Computed values

compound, symmetry, case, functional, remark, result
HfO4Zr, P21, "Pd interstitial, ordered alloy", r²SCAN, -, Bader charge of the Pd atom in charge state +4 1.36 e; Bader charge of the Pd atom in charge state +3 1.05 e; Bader charge of the Pd atom in charge state +2 0.77 e; Bader charge of the Pd atom in charge state +1 0.46 e; Bader charge of the Pd atom in charge state 0 0.10 e; Bader charge of the Pd atom in charge state -2 -0.75 e
MgSe2Zn, P-4m2, "Pd-for-Mg substitution, ordered alloy", r2SCAN+rVV10, this charge state isn't settled, Bader charge of the Pd atom in charge state +1 0.36 e
diamond cubic Si, Fd-3m, Pd substitutional, r²SCAN, "may be far off, from a poor partition", Bader charge of the Pd atom in charge state +2 -0.82 e; Bader charge of the Pd atom in charge state +1 -0.91 e